Calculated properties

VS (space group Pmmn, No. 59), temperature: 300, grain: 20 by Boltzmann equation in r2SCAN -> average phonon linewidth-to-frequency ratio at room temperature from the Boltzmann transport equation with r2SCAN 0.93 %, relative coherence contribution to the lattice thermal conductivity at room temperature (BTE, r2SCAN) 0.69 %